gas-phase reaction Al(CH3CH2CH2CH2)(CH3)2 → Al(CH3)2 + CH3CH2CH2CH2
functional: a collision-limit estimate on ωB97M(2)//PBE0-D3(BJ) with Lindemann falloff
remark: not checked against measurements
log10 of an upper bound on the rate constant in s⁻¹ (300 °C, in 100 Pa of N2): -10.5

gas-phase reaction Ir(CH2CHCHCH2)Cp → Ir(CH2CHCHCH2) + Cp
functional: a collision-limit estimate on ωB97M(2)//PBE0-D3(BJ) with Lindemann falloff
remark: not checked against measurements
log10 of an upper bound on the rate constant in s⁻¹ (300 °C, in 100 Pa of N2): -30.2

the gas-phase reaction Co(CO)4 → Co(CO)3 + CO
functional: a collision-limit estimate on ωB97M-V//PBE0-D3(BJ) with Lindemann falloff
remark: not checked against measurements; unsure, as CCSD(T) disagrees
log10 of an upper bound on the rate constant in s⁻¹ (300 °C, in 100 Pa of N2): 5.0

the gas-phase reaction Ni(acac)2 → Ni(acac) + acac, acac: acetylacetonate
functional: a collision-limit estimate on CCSD(T)//PBE0-D3(BJ) with Lindemann falloff
remark: not checked against measurements; a ground state's spin is unsure
log10 of an upper bound on the rate constant in s⁻¹ (300 °C, in 100 Pa of N2): -12.8

gas-phase reaction WCl6 → WCl5 + Cl
functional: a collision-limit estimate on CCSD(T)//PBE0-D3(BJ) with Lindemann falloff
remark: not checked against measurements; spin-orbit coupling is treated only roughly
log10 of an upper bound on the rate constant in s⁻¹ (300 °C, in 100 Pa of N2): -0.4

gas-phase reaction cyclo[CH(SiCl3)CHCHCHCH] → Cp + SiCl3
functional: a collision-limit estimate on ωB97M(2)//PBE0-D3(BJ) with Lindemann falloff
remark: not checked against measurements
log10 of an upper bound on the rate constant in s⁻¹ (300 °C, in 100 Pa of N2): -9.7

the gas-phase reaction Al(Me-amd)Cl2 → Al(CH3)Cl2 + CH3NCNCH3, Me-amd: N,N'-dimethylacetamidinate
functional: transition-state theory on ωB97M-V//PBE0-D3(BJ) with Lindemann falloff
remark: this method missed its lab check on main-group rates; the saddle lies below the separated products; a bond opens before this saddle, over an unknown barrier
log10 of an upper bound on the rate constant in s⁻¹ (300 °C, in 100 Pa of N2): -10.0

gas-phase reaction AlH2(MeCp) → AlH + cyclo[C(CH3)CHCH2CHCH]
functional: transition-state theory on ωB97M(2)//PBE0-D3(BJ) with Lindemann falloff
remark: the same calculation in ωB97M-V missed its lab check on main-group rates; a bond opens before this saddle, over an unknown barrier
log10 of an upper bound on the rate constant in s⁻¹ (300 °C, in 100 Pa of N2): -6.7

gas-phase reaction HN(CH3)2 → CH3NHCH2 + H
functional: a collision-limit estimate on r2SCAN-D4//PBE0-D3(BJ) with Lindemann falloff
remark: not checked against measurements
log10 of an upper bound on the rate constant in s⁻¹ (300 °C, in 100 Pa of N2): -15.9

the gas-phase reaction Zn(C2H5)I → ZnI + C2H5
functional: a collision-limit estimate on r2SCAN-D4//PBE0-D3(BJ) with Lindemann falloff
remark: not checked against measurements
log10 of an upper bound on the rate constant in s⁻¹ (300 °C, in 100 Pa of N2): -5.7

gas-phase reaction MoCp(CO)2(NO) → MoCp(CO)(NO) + CO
functional: a collision-limit estimate on CCSD(T)//PBE0-D3(BJ) with Lindemann falloff
remark: not checked against measurements; a ground state's spin is unsure
log10 of an upper bound on the rate constant in s⁻¹ (300 °C, in 100 Pa of N2): -0.5

gas-phase reaction NHCHCHNH → NHCHCHN + H
functional: a collision-limit estimate on r2SCAN-D4//PBE0-D3(BJ) with Lindemann falloff
remark: not checked against measurements
log10 of an upper bound on the rate constant in s⁻¹ (300 °C, in 100 Pa of N2): -15.9

gas-phase reaction Si(CH3)3(N(C(CH3)(NCH(CH3)2))(CH(CH3)2)) → Si(CH3)3(N(C(CH3)(NCHCH3))(CH(CH3)2)) + CH3
functional: a collision-limit estimate on ωB97M(2)//PBE0-D3(BJ) with Lindemann falloff
remark: not checked against measurements
log10 of an upper bound on the rate constant in s⁻¹ (300 °C, in 100 Pa of N2): -9.3

gas-phase reaction Hf(CH3O)(MeCp)2(CH3) → Hf(CH3O)(MeCp)2 + CH3
functional: a collision-limit estimate on ωB97M(2)//PBE0-D3(BJ) with Lindemann falloff
remark: not checked against measurements
log10 of an upper bound on the rate constant in s⁻¹ (300 °C, in 100 Pa of N2): -6.8

gas-phase reaction Ir(cod)Cp → IrCp + cod, cod: 1,5-cyclooctadiene
functional: a collision-limit estimate on ωB97M-V//PBE0-D3(BJ) with Lindemann falloff
remark: not checked against measurements; the products need a change of spin
log10 of an upper bound on the rate constant in s⁻¹ (300 °C, in 100 Pa of N2): -23.4

gas-phase reaction Pt(MeCp)(CH3)3 → Pt(MeCp)(CH3)2 + CH3
functional: a collision-limit estimate on r2SCAN-D4//PBE0-D3(BJ) with Lindemann falloff
remark: not checked against measurements
log10 of an upper bound on the rate constant in s⁻¹ (300 °C, in 100 Pa of N2): 0.7

gas-phase reaction SiI3OCH(CH2N(CH3)2)(CH3) → SiI2OCH(CH2N(CH3)2)(CH3) + I
functional: a collision-limit estimate on PBE0-D3(BJ) with Lindemann falloff
remark: not checked against measurements
log10 of an upper bound on the rate constant in s⁻¹ (300 °C, in 100 Pa of N2): -5.5

gas-phase reaction BH2Br → BHBr + H
functional: a collision-limit estimate on ωB97M(2)//PBE0-D3(BJ) with Lindemann falloff
remark: not checked against measurements
log10 of an upper bound on the rate constant in s⁻¹ (300 °C, in 100 Pa of N2): -27.8

the gas-phase reaction Ru(EtCp)2 → Ru(cyclo[C(CH2)CHCHCHCH])(EtCp) + CH3
functional: a collision-limit estimate on ωB97M-V//PBE0-D3(BJ) with Lindemann falloff
remark: not checked against measurements
log10 of an upper bound on the rate constant in s⁻¹ (300 °C, in 100 Pa of N2): -11.7

gas-phase reaction Pt(acac)2 → Pt(acac) + acac, acac: acetylacetonate
functional: a collision-limit estimate on r2SCAN-D4//PBE0-D3(BJ) with Lindemann falloff
remark: not checked against measurements
log10 of an upper bound on the rate constant in s⁻¹ (300 °C, in 100 Pa of N2): -20.9

gas-phase reaction AlH2(iPr-amd) → AlH2(CH3) + CH3CH(CH3)NCNCH(CH3)CH3, iPr-amd: N,N'-diisopropylacetamidinate
functional: transition-state theory on ωB97M-V//PBE0-D3(BJ) with Lindemann falloff
remark: this method missed its lab check on main-group rates; the saddle lies below the separated products; a bond opens before this saddle, over an unknown barrier
log10 of an upper bound on the rate constant in s⁻¹ (300 °C, in 100 Pa of N2): -9.7

the gas-phase reaction cyclo[C(CHCH2)CHCHCHCHCH] → cyclo[C(CCH2)CHCHCHCHCH] + H
functional: a collision-limit estimate on ωB97M(2)//PBE0-D3(BJ) with Lindemann falloff
remark: not checked against measurements
log10 of an upper bound on the rate constant in s⁻¹ (300 °C, in 100 Pa of N2): -22.6

gas-phase reaction Ni(CH2CHCH2)2 → Ni(CH2CHCH2) + CH2CHCH2
functional: a collision-limit estimate on PBE0-D3(BJ) with Lindemann falloff
remark: not checked against measurements
log10 of an upper bound on the rate constant in s⁻¹ (300 °C, in 100 Pa of N2): -8.7

gas-phase reaction Ni(Me-amd)2 → Ni(Me-amd) + Me-amd, Me-amd: N,N'-dimethylacetamidinate
functional: a collision-limit estimate on ωB97M(2)//PBE0-D3(BJ) with Lindemann falloff
remark: not checked against measurements
log10 of an upper bound on the rate constant in s⁻¹ (300 °C, in 100 Pa of N2): -14.5

gas-phase reaction CH3C(CH2)OH → CH2C(CH2)OH + H
functional: a collision-limit estimate on PBE0-D3(BJ) with Lindemann falloff
remark: not checked against measurements
log10 of an upper bound on the rate constant in s⁻¹ (300 °C, in 100 Pa of N2): -16.1

gas-phase reaction Al(CH3CH(CH2)CH3)2(CH2CHCH2) → Al(CH3CH(CH2)CH3)2 + CH2CHCH2
functional: a collision-limit estimate on PBE0-D3(BJ) with Lindemann falloff
remark: not checked against measurements
log10 of an upper bound on the rate constant in s⁻¹ (300 °C, in 100 Pa of N2): -5.5

gas-phase reaction Ir(MeCp)(cod) → Ir(cyclo[CH2CH2CHCHCH2CHCHCH])(MeCp) + H, cod: 1,5-cyclooctadiene
functional: a collision-limit estimate on PBE0-D3(BJ) with Lindemann falloff
remark: not checked against measurements
log10 of an upper bound on the rate constant in s⁻¹ (300 °C, in 100 Pa of N2): -16.4

gas-phase reaction AlHI2 → AlI2 + H
functional: a collision-limit estimate on ωB97M(2)//PBE0-D3(BJ) with Lindemann falloff
remark: not checked against measurements
log10 of an upper bound on the rate constant in s⁻¹ (300 °C, in 100 Pa of N2): -17.6

gas-phase reaction CH3NCO → CH3N + CO
functional: a collision-limit estimate on r2SCAN-D4//PBE0-D3(BJ) with Lindemann falloff
remark: not checked against measurements; the products need a change of spin
log10 of an upper bound on the rate constant in s⁻¹ (300 °C, in 100 Pa of N2): -13.8

the gas-phase reaction HfBr3 → HfBr2 + Br
functional: a collision-limit estimate on PBE0-D3(BJ) with Lindemann falloff
remark: not checked against measurements
log10 of an upper bound on the rate constant in s⁻¹ (300 °C, in 100 Pa of N2): -25.8

gas-phase reaction CH2CHCHCO → CH2CHCH + CO
functional: a collision-limit estimate on ωB97M(2)//PBE0-D3(BJ) with Lindemann falloff
remark: not checked against measurements; a species has a lower, rearranged form; the products need a change of spin
log10 of an upper bound on the rate constant in s⁻¹ (300 °C, in 100 Pa of N2): -7.4

gas-phase reaction CH3CHCHN(CH3)CH3 → CH3N(CH3)CHCHCH2 + H
functional: a collision-limit estimate on r2SCAN-D4//PBE0-D3(BJ) with Lindemann falloff
remark: not checked against measurements
log10 of an upper bound on the rate constant in s⁻¹ (300 °C, in 100 Pa of N2): -13.1